DFT results

Crystal; Case; Functional; Remark; Result
attack of HF in water that breaks the Ge-Ge bond of Ge(SiH3)2(OH)-GeH3 (a model cluster for SiGe); direct reaction in 1 M etchant without forming an adduct, 3 extra explicit solvent waters; PBE0-D3(BJ)/SMD//B3LYP-D4; this method missed its lab check; "Gibbs energy of the reactant complex relative to the separated reactants (25 °C) 13.0 kJ/mol; Gibbs energy of the transition state relative to the separated reactants (Ge-F forms, Ge-Ge breaks and 4 H transfers, 25 °C) 139.1 kJ/mol; Gibbs energy of the product complex relative to the separated reactants (25 °C) 23.0 kJ/mol"
Si–N bond rupture upon H2SO4 attack on the silicon nitride model compound Si(NHSiH3)3-NH2 in aqueous media; 3 more waters included explicitly, 1 mol dm⁻³ etchant with its components already associated, proceeds associatively; LC-ωPBE-D3(BJ)/SMD//B3LYP-D4; this method missed its lab check; "Gibbs energy of the reactant complex relative to the separated reactants (25 °C) -36.3 kJ/mol; Gibbs energy of the first intermediate relative to the separated reactants (adduct, 25 °C) -17.5 kJ/mol; Gibbs energy of the second transition state relative to the separated reactants (2 H transfers, 25 °C) -11.7 kJ/mol; Gibbs energy of the second intermediate relative to the separated reactants (adduct, 25 °C) -47.2 kJ/mol; Gibbs energy of the third transition state relative to the separated reactants (Si-N breaks, 25 °C) -16.5 kJ/mol; Gibbs energy of the product complex relative to the separated reactants (25 °C) -91.5 kJ/mol"
the aqueous cleavage of the Si-O bond of Si(NH2)(OH)2-OSiH3 (a cluster model of silicon oxynitride) by water (helped by H3PO4); 3 further explicit waters, etchant at 1 mol/L, associative path; ωB97M-V/SMD//B3LYP-D4; this method missed its lab check; "Gibbs energy of the reactant complex relative to the separated reactants (25 °C) 1.7 kJ/mol; Gibbs energy of the first transition state relative to the separated reactants (Si-O forms, 25 °C) 13.2 kJ/mol; Gibbs energy of the first intermediate relative to the separated reactants (adduct, 25 °C) 4.2 kJ/mol; Gibbs energy of the second intermediate relative to the separated reactants (adduct, 25 °C) -4.3 kJ/mol; Gibbs energy of the third intermediate relative to the separated reactants (adduct, 25 °C) 16.2 kJ/mol; Gibbs energy of the fourth transition state relative to the separated reactants (Si-O breaks, 25 °C) 39.1 kJ/mol"
Si(NH2)3-OSiH3 + F⁻ reaction in water (Si–O cleavage, silicon oxynitride cluster model); associative attack at 1 molar etchant, with 3 more water molecules included explicitly; r2SCAN-D4/SMD//B3LYP-D4; this method missed its lab check; "Gibbs energy of the reactant complex relative to the separated reactants (25 °C) 27.7 kJ/mol; Gibbs energy of the first transition state relative to the separated reactants (Si-F forms, 25 °C) 47.7 kJ/mol; Gibbs energy of the intermediate relative to the separated reactants (adduct, 25 °C) 22.8 kJ/mol; Gibbs energy of the second transition state relative to the separated reactants (Si-O breaks, 25 °C) 60.5 kJ/mol; Gibbs energy of the product complex relative to the separated reactants (25 °C) -2.8 kJ/mol"
aqueous cleavage of the Ti-N bond of Ti(NH2)3-NHTi(NH2)3 (a cluster model of a nitrogen-rich nitride of Ti) by water; hydrolyzed in pure water, 3 more waters included explicitly; ωB97M-V/SMD//B3LYP-D4; "this method missed its lab check; includes the metal's uptake of water; the metal may hold too few waters; forms with a further bridge, which can be much lower, were left out"; "Gibbs energy of the reactant complex relative to the separated reactants (25 °C) -334.5 kJ/mol; Gibbs energy of the transition state relative to the separated reactants (Ti-N breaks, 25 °C) -301.7 kJ/mol; Gibbs energy of the product complex relative to the separated reactants (25 °C) -369.9 kJ/mol"
F⁻-induced Si–C bond scission in SiF3–CH3 (low-k SiCOH cluster model) in aqueous solution; 1 further explicit water, etchant at 1 mol/L, associative path; ωB97M-V/C-PCM//B3LYP-D4; "this method missed its lab check; with so few waters the separated reactants lie too high, so the etchant seems too reactive"; "Gibbs energy of the reactant complex relative to the separated reactants (25 °C) 31.4 kJ/mol; Gibbs energy of the first intermediate relative to the separated reactants (adduct, 25 °C) -48.1 kJ/mol; Gibbs energy of the second intermediate relative to the separated reactants (adduct, 25 °C) -14.9 kJ/mol; Gibbs energy of the third transition state relative to the separated reactants (Si-C breaks and H transfer, 25 °C) 81.2 kJ/mol; Gibbs energy of the product complex relative to the separated reactants (25 °C) -150.4 kJ/mol"
wet-chemical oxidation of the germanium–silicon bond in Ge(SiH3)2(OH)–SiH3 (SiGe cluster model) by aqueous peracetic acid; stepwise oxidation mechanism, 3 additional explicit waters, etchant concentration 1 mol/L; ωB97M-V/C-PCM//B3LYP-D4; this method missed its lab check; "Gibbs energy of the reactant complex relative to the separated reactants (25 °C) 21.3 kJ/mol; Gibbs energy of the intermediate relative to the separated reactants (with the bond whole, 25 °C) 53.2 kJ/mol; Gibbs energy of the second transition state relative to the separated reactants (Ge-O forms, Ge-Si breaks and O-O breaks, 25 °C) 69.4 kJ/mol; Gibbs energy of the product complex relative to the separated reactants (25 °C) -424.1 kJ/mol"
cleavage of the Ga–O bond by aqueous HF2⁻ in the Ga(OH)F(H2O)-OGa(OH)2(H2O) cluster model of Ga2O3; 1 M etchant, 3 more waters treated explicitly, bond from the metal to the incoming group forms first; ωB97M-V/SMD//B3LYP-D4; "this method missed its lab check; includes the metal's uptake of water; the metal may hold too few waters; forms with a further bridge, which can be much lower, were left out"; "Gibbs energy of the reactant complex relative to the separated reactants (25 °C) -2.0 kJ/mol; Gibbs energy of the first transition state relative to the separated reactants (Ga-F forms, 25 °C) 16.5 kJ/mol; Gibbs energy of the first intermediate relative to the separated reactants (with the bond whole and a new group other than water on the metal, 25 °C) -39.0 kJ/mol; Gibbs energy of the second transition state relative to the separated reactants (Ga-F forms, 25 °C) -14.5 kJ/mol; Gibbs energy of the second intermediate relative to the separated reactants (with the bond whole and a new group other than water on the metal, 25 °C) -57.9 kJ/mol; Gibbs energy of the third transition state relative to the separated reactants (Ga-O breaks, 25 °C) -20.1 kJ/mol"
the aqueous cleavage of the Si-O bond of SiF3-OSi(OSiH3)3 (a cluster model of SiO2) by acid hydrolysis with H3O⁺; 3 further explicit waters, etchant at 1 mol/L, associative path; PBE0-D3(BJ)/SMD//B3LYP-D4; "this method missed its lab check; probably too high, as the hydronium must stay beside the bond"; "Gibbs energy of the reactant complex relative to the separated reactants (25 °C) 37.7 kJ/mol; Gibbs energy of the first transition state relative to the separated reactants (Si-O forms, 25 °C) 57.7 kJ/mol; Gibbs energy of the first intermediate relative to the separated reactants (adduct, 25 °C) 47.6 kJ/mol; Gibbs energy of the second intermediate relative to the separated reactants (adduct, 25 °C) 55.6 kJ/mol; Gibbs energy of the third transition state relative to the separated reactants (H transfer, 25 °C) 60.2 kJ/mol; Gibbs energy of the third intermediate relative to the separated reactants (adduct, 25 °C) 55.6 kJ/mol"
the aqueous cleavage of the Si-N bond of Si(NH2)3-NHSi(CH3)3 (a cluster model of SiCN) by water; 3 further explicit waters, in pure water, associative path; r2SCAN-D4/SMD//B3LYP-D4; this method missed its lab check; "Gibbs energy of the reactant complex relative to the separated reactants (25 °C) 2.1 kJ/mol; Gibbs energy of the first transition state relative to the separated reactants (Si-O forms, 25 °C) 66.3 kJ/mol; Gibbs energy of the first intermediate relative to the separated reactants (adduct, 25 °C) -11.4 kJ/mol; Gibbs energy of the second transition state relative to the separated reactants (H transfer, 25 °C) 10.7 kJ/mol; Gibbs energy of the second intermediate relative to the separated reactants (adduct, 25 °C) 7.8 kJ/mol; Gibbs energy of the third transition state relative to the separated reactants (H transfer, 25 °C) 3.9 kJ/mol"
aqueous cleavage of the Si-O bond of SiF-O at a corner of the cube Si8O12, whose other corners bear H (a cluster model of SiO2) by H3PO4; associative attack at 1 molar etchant, with 3 more water molecules included explicitly; ωB97M-V/C-PCM//B3LYP-D4; this method missed its lab check; "Gibbs energy of the reactant complex relative to the separated reactants (25 °C) 31.7 kJ/mol; Gibbs energy of the first transition state relative to the separated reactants (Si-O forms, 25 °C) 57.9 kJ/mol; Gibbs energy of the intermediate relative to the separated reactants (adduct, 25 °C) 30.2 kJ/mol; Gibbs energy of the second transition state relative to the separated reactants (Si-O breaks and H transfer, 25 °C) 84.3 kJ/mol; Gibbs energy of the product complex relative to the separated reactants (25 °C) 20.3 kJ/mol"
the aqueous cleavage of the Ge-H bond of Ge(GeH3)2(SiH3)-H (a cluster model of SiGe) by HF2⁻; 3 further explicit waters, etchant at 1 mol/L, direct path with no adduct; ωB97M-V/C-PCM//B3LYP-D4; this method missed its lab check; "Gibbs energy of the reactant complex relative to the separated reactants (25 °C) 39.5 kJ/mol; Gibbs energy of the transition state relative to the separated reactants (Ge-F forms, Ge-H breaks and H transfer, 25 °C) 141.5 kJ/mol; Gibbs energy of the product complex relative to the separated reactants (25 °C) 30.7 kJ/mol"